Crystal; Symmetry; Theory; Rigidity modulus [GPa]; Elastic modulus [GPa]
Sn3Sb4; No. 166; r2SCAN+rVV10; 27; 68
GaPt3Sc4; No. 229; r²SCAN; 47; 125
MnCu23O24; No. 2; r2SCAN+U; 25; 71
Bi2MgO6; P42/mnm; r2SCAN+rVV10; 70; 181
β-Al3Dy; -; r²SCAN; 67; 158
Ba2Ca2(PO4)2(SeO3); P21/c; r²SCAN; 14; 38
RuBiTe; No. 14; r2SCAN+rVV10; 69; 172
AgNiTi4; No. 123; r2SCAN+rVV10; 57; 150
ScLaSb; No. 139; GGA-PBEsol; 31; 81
K3TaO8; No. 121; r2SCAN+rVV10; 21; 54
Cu3PdLa4; No. 25; r²SCAN; 10; 27
Co3Zr2Si5; No. 72; r²SCAN; 97; 248